DFT (LDA) gives WAl2Cu (P4/mmm, No. 123) (same cell size and shape as WPt2Cu) a D(E) averaged from about 0.2 eV below to about 0.2 eV above EF of 0.516 states/eV per atom.

HSE12s predicts that In3AlAsSb3 (P3m1, No. 156) has a mean atomic volume of 31.8 Å^3/atom.

DFT-PBEsol predicts that Mg2Hf2GeO8 (C2, No. 5) has a lowest Γ-point phonon frequency excluding acoustic modes (imaginary reported as negative) of 91.29 cm⁻¹, a mean electronic dielectric constant ε∞ of 3.882 and a directionally averaged long-wavelength refractive index of 1.970.

DFT (r2SCAN) gives Ta6V2CrCo3 (Immm, No. 71) (remark: doubtful) an average distance d_avg from V to the 8 nearest atoms of 2.686 Å.

DFT-PBEsol gives MgLa2Y (P4mm, No. 99) (+1.6% biaxial (001) strain at constant perpendicular cell length) a D(E) averaged from about 0.2 eV below to about 0.2 eV above EF of 1.287 states/eV per atom, an average vF of 2.808 10⁵ m/s, a ΔE vs. the undeformed cell of 3.459 meV atom⁻¹ and an average in-plane stress (tensile positive) of 1.081 GPa.

r²SCAN+D3(BJ) predicts that CoAsO4 (C2/m, No. 12) (at 4 gigapascals) has a maximum first-shell bond length around cobalt of 1.898 Å and a ΔV/V of -6.527 %.

GAM gives In2Ga2BAs5 (I-4m2) a B0 of 54 GPa.

hybrid DFT (HSE06) gives LiRh2NiC (P4/mmm, No. 123) a calculated bandgap of 0.00 eV.

DFT-PBEsol predicts that BiGaO3 (Cm, No. 8) has a CBM effective mass of 0.37 mₑ.

DFT-PBEsol gives InGa3As3N (Pm, No. 6) (+2.4% uniaxial strain parallel to [001]) (remark: without LO-TO splitting) a maximum zone-center phonon frequency (no LO-TO splitting) of 546 cm⁻¹.

PET-OMat-S+D3(BJ) (machine-learned potential) gives Na2InRhCl6 (R3, No. 146) a polycrystalline shear modulus in the Voigt-Reuss-Hill approximation of 9.19 GPa, a VRH Young's modulus of 23.60 GPa, a C11 of 39.03 GPa, a C12 of 17.66 GPa, a C13 of 8.25 GPa and a C33 of 25.14 GPa.

hybrid DFT (HSE06) predicts that MgZr3N (Pm-3m) (on the lattice of MgTi3N) has a calculated bandgap of 0.00 eV.